## LiBa2GaO4 in P21/m
DFT-r2SCAN results
average QTAIM atomic volume of Li: 3.2 Å3
average QTAIM atomic volume of Ba: 23.5 Å3
average QTAIM atomic volume of Ga: 8.8 Å3
average QTAIM atomic volume of O: 16.3 Å3

## monoclinic C15H12BrN3O in P21, no. 4
r2SCAN+rVV10 results
electron occupation of the 2p subshell per nitrogen atom: 3.0
band center ε_2p − E_VBM of occupied N states: -4.75 eV
electron occupation of the 4p subshell per bromine atom: 5.0
band center ε_4p − E_VBM of occupied Br states: -1.89 eV

## Ba3AlSe4Cl in Pnma
r2SCAN+rVV10 results
stiffness matrix element C44: 23.3 GPa
stiffness matrix element C55: 16.3 GPa
stiffness matrix element C66: 13.6 GPa

## orthorhombic ScHfPt in Pnma, no. 62
DFT-r2SCAN results
free-carrier plasma energy without interband screening: 2.39 eV
smallest principal value of unscreened ħω_p: 2.10 eV
lowest-energy plasmon: 13.83 eV
opaque-surface solar absorptance α_sol: 52 %
fraction of daylight transmitted by a 10-nm-thick film: 29 %
hyperbolic window width: 0.00 eV